{"formula": "W3SeF16", "sg": "P-1", "case": "neutral W vacancy", "xc": "r²SCAN+rVV10", "net magnetic moment of the vacancy supercell relative to the pristine supercell [μB]": 0.00}
{"formula": "orthorhombic NaRhPtSi", "sg": "Cmcm", "xc": "r2SCAN", "magnetic moment [μ_B/atom]": 0.00}